First-principles data

Compound & Space group & Functional & Adsorption energy of CO by BEEF-vdW [eV] \\
\hline
(110) Ti2PdCu2 surface & P4/nmm, no. 129 & BEEF-vdW, on RPBE's structures & -2.54 \\